First-principles data

aqueous scission of the indium–nitrogen bond in In(OH)₂(H₂O)-NHIn(OH)₂(H₂O) (a molecular model for InN) by HF in the presence of H₃O⁺, explicit solvation by 3 extra waters, 1 molar etchant in preassociated form, bond from metal to entering group formed first by PBE0-D3(BJ)/SMD//B3LYP-D4 (remark: this method missed its lab check; the change with temperature is unreliable; the metal has fewer neighbors than in many solids, so may react far more easily than its film; the metal may hold too few waters; ωB97M-V's barriers on metals are below measured ones; forms with a further bridge, which can be much lower, were left out) -> log10(k_Eyring/s⁻¹) per bond at 80 °C with 1 mol/L pre-associated etchant 2.8
unsupported (001) nanosheet comprising 6 cationic layers of m-Hf₀.₅Zr₀.₅O₂ (P21/c), 2×1 cell with Hf and Zr in alternating planes, unpassivated surfaces, 2 Lu replacing Hf and 1 O vacancy per 53-Å² cell, dopants centrally placed by PBEsol on r²SCAN+rVV10 geometries (remark: not checked against measurements; its sign can depend on which middle layer the dopants took) -> change in vacuum level difference upon doping (initially higher-E_vac face minus initially lower-E_vac face) 0.14 eV
amorphous In-Ga oxide (In:Ga = 3:1), O atom (bonded to 2 In and 1 Ga at 1.96 to 2.13 Å), defect-free, quenched sample 8 by LAK on r²SCAN geometries (remark: such values missed their lab check; a learned potential made the glass) -> C_Q(¹⁷O) 4.52 MHz
otherwise H-terminated GaN(0001)-(2×2) with N adatoms, reaction OH* + H* → H2O(g) (recombinative desorption) at an adatom and the nearest rest atom (N-H and Ga-OH), 1.05 nm² surface cell by transition-state theory on RPBE//r²SCAN+rVV10 (remark: r2SCAN+rVV10 missed its lab check on barriers; the products lie above the transition state; the saddle may be that of another motion) -> log10 of k in 1/s for the activated step at a temperature of 700 °C 0.3, log10 of k in 1/s for the activated step at a temperature of 900 °C 2.5, log10 of k in 1/s for the activated step at a temperature of 1100 °C 4.0
barium titanate (BaTiO₃) [No. 99], tetragonal perovskite, [111] uniaxial tensile stress, remaining stresses relaxed to zero by RPBE (remark: in r2SCAN the structure is unstable, or nearly so, even before it's strained) -> true stress at 1% tensile strain 0.80 GPa
zinc blende ZnTe, Pd_Zn by HSE (remark: a charge may not be stable) -> upper limit of the stable charge-state range 1 e
ZrCp(NMe2)3 adsorbed on bare bixbyite Y2O3(111), intact molecule, surface coverage 0.52 nm^-2 by ωB97M-V//r²SCAN+rVV10 (remark: not checked against measurements) -> ΔE_ads (negative means binding) -3.19 eV
niobium disilicide (NbSi₂) [No. 180], C40 structure, (112̄0)[0001] shear, all other stress components relaxed by RPBE -> true (Cauchy) shear stress when sheared by 1.4% 1.83 GPa, true (Cauchy) shear stress when sheared by 3.5% 4.56 GPa, true (Cauchy) shear stress when sheared by 7% 8.99 GPa, true (Cauchy) shear stress when sheared by 10.5% 13.2 GPa, true (Cauchy) shear stress when sheared by 14% 16.8 GPa, true (Cauchy) shear stress when sheared by 17.5% 19.7 GPa